Compound & Symmetry & Theory & Colour CIELAB (L*) & Colour CIELAB (a*) & Colour CIELAB (b*) & Colour CIELAB (C*) \\
\hline
rhombohedral intermetallic Y2NiZn16 & No. 160 & r²SCAN & 79 & 2 & -4 & 5 \\
Ta5Cu4Si4 & I4/m & r²SCAN & 76 & 1 & 4 & 4 \\
rhombohedral palladium aluminum telluride PdAlTe2 & No. 160 & r²SCAN+rVV10 & 55 & 5 & -12 & 13 \\
orthorhombic scandium bismuth selenide Sc4Bi3Se & No. 65 & r²SCAN+rVV10 & 70 & 0.00 & -2 & 2 \\
tetragonal calcium nickel palladium silicide CaNiPdSi2 & No. 119 & r²SCAN & 74 & 6 & 7 & 9 \\
tetragonal intermetallic SrAgAu2Ga & No. 119 & r²SCAN & 87 & -1 & 6 & 6 \\
SrYSi3 & Cmcm & r²SCAN & 67 & 11 & -1 & 11 \\
hexagonal yttrium nickel gallium germanide Y3NiGa3Ge2 & No. 189 & r²SCAN & 76 & 0.00 & -2 & 2 \\
monoclinic silver iridium bromide AgIrBr6 & No. 12 & r²SCAN+rVV10 & 40 & -3 & -8 & 8 \\
Sr2Au2Ga & C2/c & r²SCAN & 84 & 0.00 & 5 & 5 \\
orthorhombic intermetallic LaYIr2Ga4 & No. 38 & r²SCAN & 78 & -1 & 7 & 7 \\
HfPdCuSi2 & I-4m2 & r²SCAN & 77 & -1 & 2 & 2 \\
cubic intermetallic MgHfCo2 & No. 225 & r²SCAN & 76 & 1 & 0.00 & 1 \\
orthorhombic scandium phosphide Sc3P & No. 62 & r²SCAN & 73 & 3 & 9 & 9 \\
tetragonal lanthanum nickel antimonide LaNi4Sb2 & No. 136 & r²SCAN & 75 & 1 & 5 & 5 \\
LaIr4Ge6 & I-42m & r²SCAN & 73 & -3 & -1 & 3 \\
orthorhombic rhodium telluride RhTe5 & No. 65 & r²SCAN+rVV10 & 87 & -2 & 3 & 3 \\
tetragonal intermetallic BaRhZn2Ga & No. 123 & r²SCAN & 72 & 1 & -7 & 7 \\
hexagonal lanthanum silver silicide LaAgSi & No. 186 & r²SCAN & 72 & 4 & 3 & 5 \\
monoclinic scandium rhodium silicide Sc2RhSi3 & No. 8 & r²SCAN & 78 & 1 & 2 & 3 \\
ScPtZn4 & P6/mmm & r²SCAN & 80 & 2 & 13 & 14 \\
tetragonal ordered Fe2CoGe0.5Si0.5 & No. 115 & r²SCAN & 82 & -1 & 6 & 6 \\
IrAu2Sn4 & C2/m & r²SCAN & 81 & 0.00 & 0.00 & 1 \\
orthorhombic YAsSe & No. 62 & r²SCAN & 72 & -1 & 10 & 10 \\
rhombohedral strontium lead antimonide SrPb2Sb2 & No. 166 & r²SCAN+rVV10 & 77 & 1 & -6 & 6 \\
rhombohedral intermetallic LaScAu4Zn2 & No. 166 & r²SCAN & 81 & 2 & 6 & 6 \\
tetragonal intermetallic SrIn3Ga & No. 107 & r²SCAN & 83 & -1 & -3 & 4 \\
LaRu2Zn2B & P4/mmm & r²SCAN & 74 & 0.00 & 1 & 1 \\
tetragonal intermetallic Sc3ZrCu4 & No. 123 & r²SCAN & 71 & 2 & 13 & 13 \\
Sr2PtIn6 & P-3m1 & r²SCAN & 83 & 3 & 9 & 9 \\
hexagonal scandium ruthenium silicide ScRuSi & No. 189 & r²SCAN & 76 & 6 & 1 & 6 \\
cubic uranium rhenium silicide U4Re7Si6 & No. 229 & r²SCAN & 80 & 0.00 & 1 & 1 \\